Computed values

Hf2PdN (Cmcm) by MACE-MPA-0 (machine-learned potential) => min. optical phonon freq. at Γ (imag. as negative) 51.96 cm^-1
Pt2Ni3Pb4 (P3m1) by DFT-PBEsol => min. optical phonon freq. at Γ (imag. as negative) 44.23 cm^-1
Al5N2Sb3 (Cm) by PET-MAD-S 1.6 (machine-learned potential) => min. optical phonon freq. at Γ (imag. as negative) 47.75 cm^-1
MoWO6 (P4mm), -3% biaxial strain in the (001) plane by DFT-r2SCAN => min. optical phonon freq. at Γ (imag. as negative) -165.4 cm^-1
GdPdGa (P-62m) by DFT-PBEsol => min. optical phonon freq. at Γ (imag. as negative) 78.25 cm^-1
CoGeO3 (R32) by SevenNet-l3i5 (machine-learned potential) => min. optical phonon freq. at Γ (imag. as negative) 102.4 cm^-1
Y3Sc3Ga2N8 (R3m) by PET-OMat-S (machine-learned potential) => min. optical phonon freq. at Γ (imag. as negative) 47.43 cm^-1
AuCuGaAl (F-43m) by DFT-PBEsol => min. optical phonon freq. at Γ (imag. as negative) 74.92 cm^-1